Calculated properties

reaction Ir(cod)* → Ir(cyclo[CH2CH2CHCHCH2CHCHCH])* + H* on Al/Ir-terminated IrAl(110), cod: 1,5-cyclooctadiene by harmonic transition-state theory on RPBE//rev-vdW-DF2 → log10 of the rate constant of the forward reaction in s⁻¹ at 200 °C 0.5, log10 of the rate constant of the forward reaction in s⁻¹ at 300 °C 2.6, log10 of the rate constant of the forward reaction in s⁻¹ at 400 °C 4.1, log10 of the site-normalized backward rate constant in s⁻¹ at unit coverages, 300 °C 3.3